Calculated properties

YScO2(O2) (space group Cm), vacant oxygen site, 2a site at x = 0.33, y = 0, z = 0.1, in equilibrium with the competing phases the host would decompose into; r2SCAN with HSE06 band edges; formation energy at the VBM for charge state +2 0.76 eV; formation energy at the VBM for charge state 0 0.44 eV; formation energy at the VBM for charge state -1 3.00 eV; formation energy at the VBM for charge state -2 5.56 eV